compound  system  functional  remark  Fermi-referenced Ru 3d5/2 XPS binding energy calibrated to a single measured peak [eV]  Ru 3d5/2 binding energy shift relative to the substrate peak [eV]
bare Ru(0001) surface  surface Ru atom (bonded to 9 Ru, and to C of the adsorbate; level with the adsorbate-free surface's top heavy atom; one of 3 alike) beside reacted AlHMe2 (split into CH4Al (on Ru) and CH3 (on Ru)), areal coverage of 0.99 per square nanometer  PBEsol ΔSCF on r2SCAN+rVV10 geometries  its lab check passed, but had no case like this; other products may be lower  279.81  -0.18